DFT results

| Compound | Space group | Case | Functional | Remark | Result |
|---|---|---|---|---|---|
| HgZn4Te5 | Imm2 | - | MACE-MPA-0+D3(BJ) (machine-learned potential) | - | polycrystalline shear modulus in the Voigt-Reuss-Hill approximation 18.09 GPa; modulus of elasticity (Hill average) 48.43 GPa; Hill-averaged Poisson ratio 0.338; longitudinal acoustic velocity (polycrystalline average) 3.476 km s⁻¹; polycrystalline transverse sound velocity 1.719 km s⁻¹; Debye temperature from elastic constants 185.2 K |
| In5P2AsSb2 | Imm2 | (100) surface, 6.5 Å film | DFT (r2SCAN) | - | average nearest-neighbour interatomic distance 2.617 angstrom; vertical distance between the film's topmost and bottommost nuclei 5.207 angstrom; shortest interatomic contact 2.525 angstrom |
| Ta3NbV6Si6 | Amm2 | - | PET-MAD-S 1.6 (machine-learned potential) | - | bulk elastic modulus 190 GPa |
| rubidium potassium sodium antimonide Rb4KNaSb2 | P-6m2 | point defect Sn_Sb (next to 3 K and 8 Rb), site fraction 1/8 | DFT (PBEsol) | doubtful: the moment doesn't fit the electron count, so bands are partly filled on this k-mesh | net spin magnetic moment per cell 1.25 Bohr magnetons; largest local magnetic moment (spin contribution) 0.317 Bohr magnetons |
| Mg5Sb | Cmmm | (100) surface, 11.1 Å film | PBEsol+D3(BJ) | - | DOS near E_F (about ±0.2 eV) 0.419 states/eV per atom |
| cesium copper arsenide Cs5CuAs2 | R-3m | point defect Ba_Cs (14-fold site), site fraction 1/20 | hybrid DFT (HSE06) | - | net spin magnetic moment per cell 1 Bohr magnetons; largest local magnetic moment (spin contribution) 0.090 Bohr magnetons |
| CaLaPdAu intermetallic | F-43m | - | SevenNet-0 (machine-learned potential) | - | enthalpy of formation -0.80 eV atom⁻¹ |
| sodium strontium lanthanum fluoride NaSrLaF6 | P3 | - | SevenNet-0 (machine-learned potential) | - | polycrystalline shear modulus in the Voigt-Reuss-Hill approximation 31.39 GPa; modulus of elasticity (Hill average) 80.52 GPa; C11 94.45 GPa; C12 39.35 GPa; C13 43.19 GPa; C33 119.3 GPa |
| titanium chromium nitride Ti5CrN6 | C2/m | point defect Hf_Ti (site 3 of 3), site fraction 1/15 | hybrid DFT (HSE06) | not the ground state; doubtful: it includes the strain energy of another functional's geometry | substitutional energy 0.38 eV |
| ZrTi4N2 | R-3m | neutral Zr vacancy, 28-atom cell | DFT (PBEsol) | - | DOS near E_F (about ±0.4 eV) 0.823 states/eV per atom |
| Cd5Hg3Se6Te2 | P1 | neutral point defect Va_Hg (next to 4 Se), 32 atoms/cell | DFT (r2SCAN) | - | average displacement of first-nearest-neighbor atoms away from the defect site -0.209 angstrom; largest atomic shift in the host crystal 0.413 angstrom |
| potassium copper silver antimonide K4CuAgSb2 | C2/m | - | DFT-LDA | - | hole effective mass (harmonic mean over directions) 1.621 m₀ |
| iron phosphide Fe2P | Pnma | (001) surface, 12.9 Å thick film | DFT (PBEsol) | - | electron work function 4.63 eV |
| rubidium rhodium fluoride Rb2RhF6 | P-3m1 | neutral point defect Li_i, 27-atom supercell, elemental reference states | r2SCAN+rVV10 | - | formation enthalpy -4.01 eV |
| Cs2CO3 | P21/c | point defect P_O (site 1 of 3), site fraction 1/12 | DD-r2SCANH | doubtful | calculated max. energy gap near E_F 4.113 eV |
| Cd5S3Te2 | Cm | As substituting for S (site 2 of 3), 1 in 9 | hybrid DFT (HSE06) | doubtful: the k-mesh, or the interpolation on it, may be too coarse | net spin magnetic moment per cell 0.000 Bohr magnetons |
| Nb5Ga2Sb | I4/mcm | neutral C interstitial, 32-atom cell, from the pure elements | r2SCAN+SOC | doubtful: it includes the strain energy of another functional's geometry | formation enthalpy 0.32 eV |
| GaAl5P5As | P3m1 | neutral point defect P_As, 48 atoms/cell | hybrid DFT (HSE06) | - | calculated max. energy gap near E_F 2.066 eV; calculated HOMO-LUMO energy gap ΔE_HL 2.066 eV |
| hafnium manganese nitride Hf3MnN | Cmcm | (110) surface, 12.4 Å thick film | hybrid DFT (HSE06) | - | calculated electronic band gap 0.00 eV |
| lithium nickel copper oxide Li2NiCuO4 | P2/m | - | r2SCAN+rVV10 | - | DOS near E_F (about ±0.4 eV) 0.160 states/eV per atom |
| calcium hafnium sulfide CaHf4S8 | R-3m | point defect Nb_Hf (site 1 of 2), site fraction 1/8 | PBEsol+DMFT | - | largest screened d-shell local moment in the paramagnetic phase 0.290 Bohr magnetons; largest instantaneous d-electron local moment 1.730 Bohr magnetons |
| Pb4SnSe2Te3 | Imm2 | (010) surface, 12.6 Å film | hybrid DFT (HSE06) | doubtful: the k-points may have missed a band edge, or a crossing of bands | calculated electronic band gap 1.40 eV |
| indium sulfide In2S3 | Cm | - | HSE06+D3 | - | average interlayer distance d 9.147 angstrom |
| hafnium tantalum carbide Hf4Ta3C7 | C2/m | - | LDA+SOC | - | calculated electronic band gap 0.00 eV |
| kesterite-type Cu2ZnSnS4 | - | point defect O_S, site fraction 1/16 | DFT (r2SCAN) | - | substitutional energy -0.50 eV |
| Be3Cd12As2Se13 | P1 | close pair | DFT (PBEsol) | - | E(pair) − E(isolated defects) -0.989 eV |
| palladium boride Pd3B | Pnma | point defect Ag_Pd (14-fold site), 8.33% Ag doping | DFT (PBEsol) | - | DOS near E_F (about ±0.4 eV) 0.384 states/eV per atom |
| YCoGe2 | Cmcm | (100) surface, 10.2 Å film | DFT-LDA | doubtful: it includes the strain energy of another functional's geometry | surface energy 1.72 J/m² |
| Ti5O9 | P-1 | La substituting for Ti (site 6 of 6), 1 in 10 | DFT (r2SCAN) | - | DOS near E_F (about ±0.4 eV) 0.412 states/eV per atom; spin polarization around the Fermi energy 55.93 %; net spin magnetic moment per cell 2.971 Bohr magnetons; largest local magnetic moment (spin contribution) 0.427 Bohr magnetons |
| yttrium scandium indium nitride YSc4In2N7 | C2/m | point defect Hf_Sc (site 2 of 2), site fraction 1/8 | hybrid DFT (HSE06) | - | calculated max. energy gap near E_F 1.667 eV; calculated HOMO-LUMO energy gap ΔE_HL 0.000 eV |
| Hf2Ta4C5 | C2/m | Si substituting for C (next to 6 Hf), 1 in 15 | AM05 | doubtful: it includes the strain energy of another functional's geometry | substitutional energy 1.37 eV |
| Nb2AsP | Cm | - | DFT (PBEsol) | - | DOS near E_F (about ±0.4 eV) 0.274 states/eV per atom |